Calculated properties

[DFT-r2SCAN] GB diffusion of Re in the Σ5 (310)[001] symmetric tilt GB of fcc Ir (remark: this method missed its lab check; not relaxed in its magnetic state): segregation energy from the energetically most favorable site in bulk iridium (negative if exothermic) = -0.26 eV